Simulation summary

crystal  space group  system  theory  remark  result
decomposition AlBrCl₂* → AlCl₂* + Br* over Al-terminated γ-TiAl(110)  -  -  harmonic transition-state theory on r²SCAN+rVV10//rev-vdW-DF2  the same calculation in rev-vdW-DF2 missed its lab check on barriers; the slab's lower magnetic state isn't used  log₁₀ of the forward rate constant k_f (s⁻¹) at 200 °C 10.9; log₁₀ of the forward rate constant k_f (s⁻¹) at 300 °C 11.2; log₁₀ of the forward rate constant k_f (s⁻¹) at 400 °C 11.4; log10 k_b (s⁻¹ per site, unit coverages) at 300 °C 11.7; reactive sticking coefficient at 300 °C (log10) 0.0
wurtzite CdS  P63mc  interstitial Mo, with the pure elements as reservoirs  rev-vdW-DF2 with HSE06 band edges  a lower state may be missing; an unsure finite-size correction; not checked against measurements  ΔH_f (E_F = E_VBM + E_g/2) 3.11 eV; equilibrium charge state for a mid-gap Fermi level 3 e
LaCu2Ge2  I4/mmm  r2SCAN structure  r²SCAN + Boltzmann transport with a constant relaxation time  this method missed its lab check on Hall coefficients for a constant mean free path  low-field Hall coefficient R_0 for H ∥ a at T = 295 K 3.08 ×10⁻¹⁰ m³/C; initial slope dρ_H/dB of the ordinary Hall resistivity at 295 K for B ∥ c (negative if electron-like) 0.401 ×10⁻¹⁰ m³/C; ordinary Hall effect (OHE) coefficient averaged over orientations at 295 K (weak field, negative for electrons) 2.19 ×10⁻¹⁰ m³/C
amorphous SiO₂ film surface with an areal OH density of 4.1/nm²  -  reaction Ru(tmm)(CO)3 → Ru(tmm)(CO)2* + CO (Ru(tmm)(CO)3 = tricarbonyl(trimethylenemethane)ruthenium) at a full inhibitor layer of acetic acid (bound by AcOH + OH* → C2H3O2* + H2O; 3.4 per nm²), less one molecule per cell,, A = 1.45 nm², P = 10 Pa  transition-state theory on rev-vdW-DF2//r²SCAN+rVV10  not checked against measurements; one patch of a glass that a learned potential made; the slab has a lower form; with estimated vibrations  log10(net TOF / s⁻¹) at 150 °C, without competing reactions -17.5; log10(net TOF / s⁻¹) at 250 °C, without competing reactions -14.5; log10(net TOF / s⁻¹) at 350 °C, without competing reactions -12.4